Computed values

compound  space group  functional  average nearest-neighbor distance at the 4-coordinate Hg site [Å]
Be2HgSe3  Cc  HSE06  2.635